First-principles data

HSE run on Pb4CdTe5, (100) film, about 8 Å thick ({322} on the underlying cubic axes), with S for the outermost Te finished: calculated minimum direct band gap = 1.016 eV
rVV10 run on SnNb2MoS8 in P3m1, Ta_Nb defect (site 2 of 2), 1 in every 6 substituted (remark: doubtful) finished: total magnetic moment per cell = 1.824 Bohr magnetons
DFT-LDA run on zircon-type lutetium vanadate, Pb_Lu defect, 1 in every 6 substituted (remark: doubtful: it includes the strain energy of another functional's geometry) finished: substitutional energy = 8.12 eV
GGA-PBEsol run on TiCoAl2 in R-3m finished: lowest zone-center optical phonon frequency (negative if imaginary) = 79.07 cm-1
MACE-MPA-0 (machine-learned potential) run on ordered Mg0.625Zn0.375O in Pm, neutral V_O defect (site 4 of 8), 32-atom cell, μi = μi(pure element) finished: defect formation energy = 5.96 eV
r2SCAN+SOC run on Heusler ScPd2In in Fm-3m, (110) surface, 4.6 Å film finished: work function Φ = 3.84 eV
r²SCAN run on TaMo in I4/mmm, (110) surface, 11.2 Å film finished: specific surface energy = 3.49 J m⁻²
TM run on ZnTiO3 in P-1, (100) surface, 9.9 Å film finished: calculated band-gap energy = 3.34 eV [lab value: bulk ZnTiO3 (R-3): band gap 3.06 eV]
SevenNet-0 (machine-learned potential) run on Ag8In in I4/mmm, (100) slab, 8.7 Å thick finished: specific surface energy = 0.86 J m⁻²
SG4 run on V3Mo2Rh in P4/mmm finished: density of states within about 0.2 eV of the Fermi energy = 0.846 states/eV per atom
GGA-PBEsol run on BaCoSe2O8 in C2/m (remark: doubtful: the cell isn't fully relaxed) finished: largest local magnetic moment (spin contribution) = 2.536 Bohr magnetons
sX-LDA run on MgPb2SSe2 in P3m1, (11-20) surface, 6.1 Å film finished: calculated minimum direct band gap = 1.204 eV
DFT-LDA run on AlP3 in R-3m, (11-20) slab, 10.6 Å thick finished: electron affinity = 5.08 eV
GGA-PBEsol run on Ta2Cr in I4/mmm (remark: without LO-TO splitting) finished: highest Γ-point phonon frequency = 234 cm-1
r2SCAN-L run on Ta3V2Ni in Cmmm (remark: doubtful: it includes the strain energy of another functional's geometry) finished: mixing energy relative to V5Ni and Ta5Ni in the Cmmm structure = -21.45 meV atom⁻¹
HSE12+SOC run on Nb3VN4 in P3m1, (11-20) slab, 4.7 Å thick (remark: doubtful: it includes the strain energy of another functional's geometry) finished: specific surface energy = 1.21 J m⁻²